Crystal; System; Theory; Remark; Isotropic value of the ⁶⁷Zn hyperfine A tensor [MHz]; ⁶⁷Zn HFC tensor principal value of least magnitude [MHz]; Principal ⁶⁷Zn hyperfine coupling constant of intermediate magnitude [MHz]; Principal value of A(⁶⁷Zn) with the largest magnitude [MHz]
amorphous In-Zn oxide (In:Zn = 1:5); "Zn atom (neighbours O at 1.87 and 1.98 Å; H at 1.75 Å; nearest metal Zn at 2.47 Å; 1.65 Å from the defect) at an O vacancy holding one H (charge 0; as H on metal; the missing O was bonded to 1 In and 3 Zn; nearest metals Zn at 1.7 Å, Zn at 2.0 Å, Zn at 2.2 Å, In at 2.7 Å and Zn at 3.2 Å)"; r2SCAN meta-GGA; "not checked against measurements; a learned potential made the glass; the isotropic part lacks core polarization"; 121; 109; 110; 145
amorphous oxide of In and Zn in the atomic ratio 1:2; "Zn atom (neighbours O at 1.92, 1.98 and 1.99 Å; H at 1.63 Å; nearest metal Zn at 2.71 Å; 1.63 Å from the defect) at an O vacancy holding one H (charge 0; as H on metal; the missing O was bonded to 1 In and 3 Zn; nearest metals Zn at 2.0 Å, Zn at 2.3 Å, Zn at 2.3 Å, In at 2.4 Å and Zn at 2.7 Å)"; LAK on r2SCAN geometries; "not checked against measurements; a learned potential made the glass; it may ionize in a larger cell; the isotropic part lacks core polarization; this form is never the stable one in HSE06"; 13.9; 12.6; 12.9; 16.2
non-crystalline In–Ga–Zn oxide with [In]:[Ga]:[Zn] = 1:4:1; "Zn atom (neighbours O at 1.95, 1.99 and 2.07 Å; nearest metal Ga at 2.84 Å; 1.66 Å from the defect) at an O vacancy (charge +1; the missing O was bonded to 2 Ga and 1 Zn; nearest metals Ga at 1.7 Å, Zn at 1.7 Å, Ga at 2.9 Å, Ga at 3.1 Å and Ga at 3.3 Å)"; LAK on r2SCAN geometries; "not checked against measurements; a learned potential made the glass; the isotropic part lacks core polarization; this form is never the stable one in HSE06"; 81.0; 72.0; 78.0; 92.0
amorphous In-Ga-Zn oxide (In:Ga:Zn = 1:3:6); "Zn atom (neighbours O at 2.00, 2.01 and 2.04 Å; H at 1.69 Å; nearest metal Zn at 2.85 Å; 1.69 Å from the defect) at an O vacancy holding one H (charge 0; as H on metal; the missing O was bonded to 1 Ga and 3 Zn; nearest metals Zn at 1.6 Å, Ga at 1.8 Å, Zn at 2.2 Å, Zn at 2.7 Å and Zn at 3.5 Å)"; HSE06 on r2SCAN geometries; "not checked against measurements; a learned potential made the glass; the isotropic part lacks core polarization; this form is never the stable one in HSE06"; 15.4; 13.1; 14.2; 18.9
non-crystalline In–Ga–Zn oxide with [In]:[Ga]:[Zn] = 1:3:2; "Zn atom (neighbours O at 1.88, 1.92 and 1.93 Å; nearest metal Zn at 2.80 Å; 2.32 Å from the defect) at an O vacancy with one H 4.2 Å away (charge 0; as H on metal; the missing O was bonded to 2 In and 1 Ga; the metals nearest to the vacant site are Ga at 1.9 Å, Zn at 1.9 Å, Zn at 2.3 Å, In at 3.1 Å and Ga at 3.8 Å)"; LAK on r2SCAN geometries; "not checked against measurements; a learned potential made the glass; the isotropic part lacks core polarization; this form is never the stable one in HSE06"; 8.0; 4.7; 6.7; 12.5
amorphous In-Ga-Zn oxide (In:Ga:Zn = 4:2:3); "Zn atom (neighbours O at 1.91, 1.97, 1.99 and 2.00 Å; nearest metal Ga at 2.97 Å; 3.87 Å from the defect) at an O vacancy holding one H (charge 0; as H on metal; the missing O was bonded to 1 In, 1 Ga and 1 Zn; nearest metals Ga at 2.1 Å, Zn at 2.2 Å, In at 2.5 Å, Zn at 3.0 Å and Zn at 3.5 Å)"; r2SCAN meta-GGA; "not checked against measurements; a learned potential made the glass; it may ionize in a larger cell; the isotropic part lacks core polarization; this form is never the stable one in HSE06"; 16.9; 15.8; 16.2; 18.8
amorphous oxide of Ga and Zn in the atomic ratio 1:2; "Zn atom (neighbours O at 1.93, 1.96 and 2.07 Å; nearest metal Zn at 3.00 Å; 1.74 Å from the defect) at an O vacancy with one H 2.9 Å away (charge 0; as H on metal; the missing O was bonded to 1 Ga and 3 Zn; the metals nearest to the vacant site are Zn at 1.7 Å, Zn at 1.9 Å, Ga at 3.4 Å, Zn at 3.4 Å and Ga at 3.6 Å)"; r2SCAN meta-GGA; "not checked against measurements; a learned potential made the glass; the isotropic part lacks core polarization; this form is never the stable one in HSE06"; 296; 287; 291; 312
non-crystalline In–Ga–Zn oxide with [In]:[Ga]:[Zn] = 3:2:1; "Zn atom (neighbours O at 1.94, 1.96 and 2.04 Å; nearest metal Ga at 2.55 Å; 1.87 Å from the defect) at an O vacancy holding one H (charge 0; as H on metal; the missing O was bonded to 1 In, 1 Ga and 2 Zn; nearest metals Zn at 1.9 Å, Ga at 1.9 Å, Zn at 2.4 Å, In at 2.4 Å and Ga at 2.6 Å)"; r2SCAN meta-GGA; "not checked against measurements; a learned potential made the glass; the isotropic part lacks core polarization; this form is never the stable one in HSE06"; 185; 170; 177; 209